(0 1 0)-oriented La6CO5 surface in C2/m, 10.9 Å film by GGA-PBEsol -> γ_surf 1.16 J m-2
orthorhombic perovskite lanthanum gallium oxide, Ca_La center, 1 in 8 by r²SCAN+D3(BJ)-ATM (remark: doubtful: it includes the strain energy of another functional's geometry) -> energy of substitution 4.02 eV
LuPtSi in Fdd2 by r²SCAN -> unit-cell edge length c 14.29 angstrom, mass density 11.46 g/cc, mean nearest-neighbour (NN) spacing 2.587 angstrom, average distance d_avg from Pt to the 3 nearest atoms 2.351 angstrom
(1 0 0)-oriented Au8Sb surface in I4/mmm, 8.9 Å film by r²SCAN+SOC (remark: doubtful) -> DOS within ~0.2 eV of EF 0.341 states/eV per atom
Mg2MnI6 in P-31m, sheet, 2 layers by LDA+U -> highest spin moment of any atom 4.552 μB
(1 0 0)-oriented YIrPtSi2 surface in P4/nmm, 10.2 Å film by optB88-vdW -> DOS within ~0.2 eV of EF 0.464 states/eV per atom
Ta2MnSe4 in P-1, Mo_Mn center, 1 in 4 by vdW-DF-cx -> DOS within ~0.4 eV of EF 0.429 states/eV per atom, electron spin polarization in an energy window around EF 1.58 %, total magnetization of the cell 3.522 μB, highest spin moment of any atom 4.008 μB
(1 1 0)-oriented B2 DyAl surface, 5.0 Å film by GGA-PBEsol -> total magnetic moment per atom 2.46 μB/atom
CaPS3 in R-3, two-dimensional crystal, 4 layers by r²SCAN+D3(BJ) -> calculated Eg 3.11 eV
(1 0 0)-oriented MgPb4Se5 surface in C2/m, 18.3 Å film by LDA -> ionization potential 4.64 eV
LaCo in P63/mmc, Ru_Co center, 1 in 16 by GGA-PBEsol -> energy of substitution -0.10 eV
(1 1 0)-oriented Nb5Mo4Cu surface in P4/mmm, 9.1 Å film by r²SCAN -> calculated Eg 0.00 eV
SrPtIn in P-62m, (10-10) surface, 6.6 Å film by r²SCAN+SOC (remark: doubtful: it includes the strain energy of another functional's geometry) -> γ_surf 0.82 J m-2
ordered Ga0.625Al0.375P in Pm, neutral V_P center (site 3 of 8), 32-atom cell by PBEsol+D3 (remark: doubtful) -> total magnetization of the cell 0.327 μB, highest spin moment of any atom 0.033 μB
(0001)-oriented MnAu3 surface in P63/mmc, 7.0 Å film by PBEsol+SOC (remark: not the ground state) -> highest spin moment of any atom 4.141 μB, magnitude of the largest atomic orbital magnetic moment 0.027 μB
Ta2MoPt5 in Cmmm by v2-sregTM -> calculated Eg 0.00 eV
La2Co3RhPt6 in C2/m by GGA-PBEsol (remark: not the ground state) -> total magnetic moment per atom 0.42 μB/atom
GaAl2P3 in P3m1, neutral V_P center (next to 3 Al and 1 Ga), 24-atom cell, from the pure elements by SevenNet-0+D3(BJ) (machine-learned potential) -> ΔEf 3.41 eV
ordered Ta0.1Nb0.9 in P4/mmm by GGA-PBEsol -> cell volume per atom 17.5 Å³ per atom
Ta5Ni4P4 in P-1 by optB86b-vdW -> DOS within ~0.4 eV of EF 0.404 states/eV per atom
Mn3Au4 in I4/mmm by GAM (remark: not the ground state) -> DOS within ~0.2 eV of EF 0.609 states/eV per atom, electron spin polarization in an energy window around EF -49.20 %, highest spin moment of any atom 4.020 μB
NbVNi6 in P-6m2 by RPA@r²SCAN -> ΔH_mix relative to VNi3 (P63/mmc) and NbNi3 (P63/mmc) 35.09 meV per atom
(10-10)-oriented VMoF6 surface in R-3, 7.4 Å film by GGA-PBEsol -> γ_surf 0.88 J m-2
Ca2Ni3AgSb4 in P-4m2, Au substituting for Ag, 1 in 4 by HSE -> energy of substitution -0.27 eV